Computed values

formula & case & functional & remark & result \\
\hline
free-standing (110) slab of polar orthorhombic (Pca21) Hf0.5Zr0.5O2 with 8 cation layers & polar axis [001], Hf planes alternating with Zr planes, O → 2 F substitution at a coverage of 1 per 37 Å² on each surface & r2SCAN+rVV10 & not checked against measurements & ratio of mid-film to bulk polar displacement along the bulk polar direction 89 %; size of the in-plane polar shift between the cation and anion sublattices in the middle of the film 0.258 Å; abs. OOP polar displacement, cations vs. anions, film center 0.000 Å \\
a free-standing (011) film of 8 cation layers cut from polar orthorhombic (Pca21) HfO2 & polar axis c, 1×2 cell, with 3 × (OH⁻ added on the positive face and H⁺ added on the negative face) per 74 Å² cell & r2SCAN+rVV10 & not checked against measurements; it may have no barrier to the lower form; only metastable & ratio of mid-film to bulk polar displacement along the bulk polar direction 126 %; size of the in-plane polar shift between the cation and anion sublattices in the middle of the film 0.221 Å; polar displacement Δz (cation minus anion) in the central layers of the slab, toward the positive surface 0.292 Å \\
a free-standing (110) film of 8 cation layers cut from polar orthorhombic (Pca21) ZrO2 & polar axis c, with 3 × (O replaced by 2 F) on each face per 37 Å² cell & r2SCAN+rVV10 & not checked against measurements; it may have no barrier to the lower form; only metastable & ratio of mid-film to bulk polar displacement along the bulk polar direction 77 %; size of the in-plane polar shift between the cation and anion sublattices in the middle of the film 0.223 Å; abs. OOP polar displacement, cations vs. anions, film center 0.005 Å \\